Computed values

We ran GGA-PBEsol on Sc$_{4}$PdCo$_{3}$ (space group R$\bar{3}$m, #166) and found that its DOS within ~0.2 eV of E$_{F}$ is 0.658 states/eV per atom.